Computed values

Formula & System & Theory & Remark & Nuclear quadrupole coupling constant C_Q of ⁷¹Ga [MHz] \\
\hline
non-crystalline InGaZnO$_{4}$ & Ga atom (bonded to 5 O; 2.89 Å from the defect) at interstitial H (charge +1; as a hydroxyl; nearest metals Zn at 2.3 Å, Zn at 2.3 Å, Zn at 2.5 Å, In at 2.6 Å and Ga at 2.9 Å) & HSE06 on r2SCAN geometries & such values missed their lab check; a learned potential made the glass & 18.3 \\
In-Ga-Zn oxide (amorphous, 1:1:2 metal atomic ratio) & Ga atom (bonded to 4 O at 1.80 to 1.87 Å), quenched, defect-free, sample ID 2 & LAK on r2SCAN geometries & such values missed their lab check; a learned potential made the glass; the sign means little, as η is near 1 & 12.8 \\
In-Ga-Zn oxide (amorphous, 1:3:2 metal atomic ratio) & Ga atom (bonded to 4 O; 3.45 Å from the defect) at an O vacancy holding one H (charge +1; as H on metal; the missing O was bonded to 3 Ga; nearest metals Ga at 1.7 Å, Ga at 2.0 Å, Ga at 2.2 Å, Ga at 3.5 Å and Ga at 3.5 Å) & LAK on r2SCAN geometries & such values missed their lab check; a learned potential made the glass & -7.6 \\
amorphous In-Ga oxide (In:Ga = 1:2) & Ga atom (bonded to 5 O; 3.18 Å from the defect) at an O vacancy holding two H (charge 0; as two H on metals; the missing O was bonded to 1 In and 2 Ga; nearest metals Ga at 1.9 Å, In at 2.4 Å, In at 3.1 Å, Ga at 3.3 Å and Ga at 3.4 Å) & LAK on r2SCAN geometries & such values missed their lab check; a learned potential made the glass; includes a lasting rearrangement of the glass & -19.0 \\